{"compound": "SiO2 (amorphous, densified)", "system": "reaction Si-O + HCl → Si-Cl + H-O of one molecule with one Si-O bond, at a single Si–O bond (length 1.65 Å) picked for a low-lying product, the Si attacked having 4 O bonded and the O leaving having 2 Si, angled 123° to the bond, prior to the molecule arriving", "method": "r2SCAN+rVV10", "remark": "the glass is a bond-switching model", "partial charge of the attacked silicon from Bader analysis [e]": 3.26, "atoms-in-molecules (AIM) net charge of the leaving oxygen [e]": -1.62}